DFT results

[r2SCAN+rVV10] 4-atom aluminum nucleus on the graphene surface, most stable 3D or vertical isomer: closest Al···Al contact within the cluster = 2.52 angstrom, shortest adsorbate–C(surface) distance = 2.41 angstrom, net atomic charge summed over the cluster, Bader method = 0.40 e, net spin magnetization of the cluster by Hirshfeld partitioning = 1.5 μ_B, cluster–support adhesion energy, E_adh (gas-phase cluster fixed in the adsorbed geometry as reference, positive for binding) = 0.53 eV
[r2SCAN on HSE06 geometries] 4H-SiC, Fe-for-Si substitution, 4H polytype, charge +2, spin 1, on the hexagonal site of Si, about C3v symmetry, nucleus: Si with 4 C at 1.88 to 1.89 Å, 5.33 Å from the atom with the most spin, mean of 9 alike (remark: may be spin-contaminated; the isotropic part lacks core polarization): Si-29 contact hyperfine constant = -1.37 MHz, ²⁹Si anisotropic hyperfine parameter b (with A∥ = a + 2b) = -0.12 MHz
[rev-vdW-DF2] Ru(EtCp)(dmpd) adsorbed on Ru(0001) precovered with 5.0 O per nm², 1.59 nm² cell, dmpd: 2,4-dimethylpentadienyl (remark: this method missed its lab check on clean surfaces): adsorption energy E_ads (negative = bound) = -1.55 eV, ΔΔE_ads vs. clean surface (positive = weaker binding) = -0.06 eV
[HSE06 on r2SCAN geometries] amorphous In-Ga-Zn oxide (In:Ga:Zn = 2:2:1), O atom (bonded to 2 In and 2 Ga; 3.15 Å from the defect) at interstitial H (charge -1; as H on metal; nearest metals Zn at 1.6 Å, In at 1.9 Å, In at 3.0 Å, Zn at 3.3 Å and Zn at 3.3 Å) (remark: such values missed their lab check; a learned potential made the glass; usually not the lowest form at this charge; includes a lasting rearrangement of the glass): ¹⁷O quadrupole coupling C_Q (eQV_zz/h) = -2.02 MHz
[r²SCAN] Ge-I, Co at a substitutional site, ground-state configuration in each charge state: (−/2−) level relative to the valence band maximum = 0.28 eV, dε(-1/-2)/dP, referenced to the VBM = 20 meV/GPa, pressure coefficient of the (-1/-2) transition level relative to the conduction band, as depth below the CBM = 27 meV/GPa [experimental value: Ge (Fd-3m): defect level above the valence band 0.25 eV (for Co, double acceptor, first ionization level)]
[PBE0-D3(BJ) on r2SCAN+rVV10 geometries] amorphous SiCN:H with a hydrogen content of 39 at.% (simulation cell Si36N22C28H54), reaction Si-H + H2 → Si-H + H2 of one molecule with one Si-H bond, minimum over the sampled bonds of this type (remark: the same calculation in r2SCAN+rVV10 missed its lab check on reaction energies; the glass is a bond-switching model; an exchange, so it measures only a rearrangement of the glass): ΔE_r (free gas + empty glass → reacted glass + free gaseous byproduct, < 0 if favorable) = -0.38 eV
[DFT-LDA] Pca2₁ ZrO2 with 6.25% K on cation sites, compensated by vacancies on 4.69% of O sites, stress-free, Zr30K2O61 SQS supercell, one configuration (remark: a more distorted form of the stress-free polar phase is lower): mean strain-clamped static permittivity, electronic plus ionic = 23.9, κ along the long axis a (static, fixed strain) = 21.2, ε_22(0), electronic plus ionic, at fixed strain = 24.6, static dielectric constant along the polar c axis at fixed strain = 25.8
[transition-state theory on RPBE//r2SCAN+rVV10] 2×1 reconstruction of the clean Si(001) surface, reaction SiH3CH3(g) → SiH2CH3* + H* (dissociative adsorption; SiH2CH3 goes to the P atom and H to the Si atom) at the two atoms of one dimer (bare Si and bare P), 2.36 nm² supercell (remark: r2SCAN+rVV10 missed its lab check on barriers): log10 of the number of barrier crossings per second per free site from the gas at 1 Torr, 400 °C = -2.9, log10 of the number of barrier crossings per second per free site from the gas at 1 Torr, 600 °C = -1.8, log10 of the number of barrier crossings per second per free site from the gas at 1 Torr, 800 °C = -1.1, log10 of the number of barrier crossings per second per free site from the gas at 1 Torr, 1000 °C = -0.6
[RPBE//rev-vdW-DF2] formation of surface-bound ethylcyclopentadienyl and SiCl3 from adsorbed cyclo[C(CH2CH3)(SiCl3)CHCHCHCH] on the Si termination of NiSi2(111): E_TS relative to the gas-phase reactant = 1.60 eV
[ωB97M-V//ωB97X-D3(BJ)] the reactant complex of the gas-phase abstraction Ru(PhEt)(chd) + H → Ru(cyclo[C(CHCH3)CHCHCHCHCH])(chd) + H2, doublet; PhEt: ethylbenzene, chd: 1,3-cyclohexadiene (remark: not checked against measurements): 298 K enthalpy referenced to the isolated reactants = -71.4 kJ/mol
[PBE0-D3(BJ)//ωB97X-D3(BJ)] the gas-phase ion-pair formation e⁻ + PCl2(OtBu) → PCl2⁻ + OtBu⁺ (rearranged) + e⁻ (remark: not checked against measurements): thermodynamic threshold (T = 0 K) = 7.92 eV
[r2SCAN+rVV10//rev-vdW-DF2] Mo4P3 (Pnma) (remark: not checked against measurements): heat of formation at 298 K from solid molybdenum and black phosphorus, with harmonic phonons = -0.601 eV per atom
[harmonic transition-state theory on RPBE//rev-vdW-DF2] splitting of an adsorbed NHNH molecule into 2 NH adspecies on Ir(211): log10 k_fwd (s⁻¹) at 200 °C = -1.9, log10 k_fwd (s⁻¹) at 300 °C = 0.6, log10 k_fwd (s⁻¹) at 400 °C = 2.4, common logarithm of the rate constant of the back reaction in s⁻¹ per site, at 300 °C and unit coverages = -9.8, log10 of the reactive sticking coefficient at 300 °C = 0.0
[rev-vdW-DF2] reaction Ti(N(CH3)2)2Cl2* + SiCl3* → Ti(N(CH3)2)2Cl* + SiCl4* on Si-terminated C54-TiSi2(111) (remark: further bonds break past the saddle): d_TS(Ti-Cl), breaking bond = 2.98 angstrom, TS Cl···Si distance (bond formation) = 2.26 angstrom, imaginary frequency of the transition state (magnitude, rigid slab) = 27 cm⁻¹, Q_ads^TS (Bader, net) = -1.09 e, zero-point energy correction to the forward activation energy = -0.07 eV
[PBEsol (partly with r2SCAN force constants) + T-matrix and Boltzmann transport] cubic AlAs, C-for-Al substitution, charge state -1, free-carrier scattering neglected, defect concentration 1 × 10²⁰ cm⁻³ (remark: the same calculation in r2SCAN missed its lab check on dopants that give free carriers; the defect's scattering is probably a little low; from a small supercell, whose images affect the defect strongly): κ_lat at room temperature with boundary scattering (L = 20 nm) = 6.77 W/mK, κ_lat at room temperature with boundary scattering (L = 100 nm) = 14.7 W/mK, κ_lat at room temperature with boundary scattering (L = 1000 nm) = 26.6 W/mK
[HSE06+rVV10 on r2SCAN+rVV10 geometries] one Sb atom on free-standing pristine monolayer 1T-PtSe2, where it lands, in a periodic sheet of 48 atoms: highest occupied level relative to vacuum on the atom side = -5.39 eV, LUMO energy relative to the vacuum level on the atom's side = -4.60 eV